First-principles data

MgYIr2Ga2 (P-3m1) (+1% biaxial strain in the (0001) plane) was studied in DFT (PBEsol), where its atomic volume equals 17 Å³ per atom.
Within DFT-LDA, ScNbW4 (F-43m) (on the lattice of ScZrW4) is found to have an electronic density of states near the Fermi level (within about 0.2 eV) of 0.409 states/eV per atom.
Within r2SCAN meta-GGA, ScZn2Al (P4/mmm, no. 123) is found to have an electronic density of states near the Fermi level (within about 0.2 eV) of 0.557 states/eV per atom, a mean carrier speed at the Fermi energy of 5.990 10⁵ m/s, an unscreened plasma energy averaged over polarisation directions of 6.307 eV, a basal-plane Drude plasma energy ħω_p of 6.056 eV, an intraband plasma frequency ωp (E ∥ c) of 6.783 eV and a (ρλ)_avg over directions of 8.808 10⁻¹⁶ Ω m².
Within HISS+SOC, Nb4PdAg (Cmmm, no. 65) is found to have an electronic density of states near the Fermi level (within about 0.2 eV) of 0.493 states/eV per atom.
Hf2NbC3 (C2/m, no. 12) was studied in r2SCAN meta-GGA, where its electronic density of states near the Fermi level (within about 0.4 eV) equals 0.237 states/eV per atom.
Within PET-MAD-S 1.6 (machine-learned potential), BaSrPdGa (R3m, no. 160) is found to have a formation energy from the elements of -0.6 eV atom⁻¹.
Within vdW-DF2, Lu3Pd6Ag2Au (C2/m) is found to have an electronic density of states near the Fermi level (within about 0.4 eV) of 0.349 states/eV per atom.
Within HSE06 hybrid DFT, Cu2HgSiSeS2Te (Cm) is found to have a shortest Se–X distance (X in the first shell) of 2.297 angstrom and a distance from selenium to the furthest atom in its first coordination sphere of 2.610 angstrom.
hexagonal close-packed Ti (biaxial ε∥ = +1.2%, (10-10) plane) was studied in vdW-DF, where its frequency of the lowest Γ-point optical mode (negative values denote imaginary frequencies) equals 125.8 cm^-1.
HgSn2ZnS4 (C2/m, no. 12) was studied in rev-vdW-DF2, where its computed band gap equals 0.2 eV.
BaMgAg (P-6m2, no. 187) was studied in DFT (PBEsol), where its atomic volume equals 31 Å³ per atom.
Rb3La3S3Te2Se (Cm) was studied in DFT (PBEsol), where its static relative permittivity equals 13.
GeTiO4 (C222_1, no. 20) (in the GeSiO4 lattice) was studied in HSE03, where its computed lowest direct band-gap energy E_dir equals 5.686 eV.
Au2MgSiSe2Te2 (C2, no. 5) (in the Au2CdSiSe2Te2 lattice) was studied in DFT (PBEsol) (remark: without LO-TO splitting), where its maximum zone-center phonon frequency (no LO-TO splitting) equals 382 cm^-1.
Within SevenNet-l3i5 (machine-learned potential), CaCoSn (P4/nmm, no. 129) is found to have a G_Hill of 15.86 GPa, a Young's modulus E in the Hill approximation of 42.86 GPa, a stiffness matrix element C11 of 86.23 GPa, a stiffness matrix element C12 of 31.25 GPa, a stiffness matrix element C13 of 32.39 GPa and a stiffness matrix element C33 of 69.09 GPa.
HfVS2Te2 (P-3m1) was studied in optB88-vdW, where its net spin moment equals 0.2 μB/atom.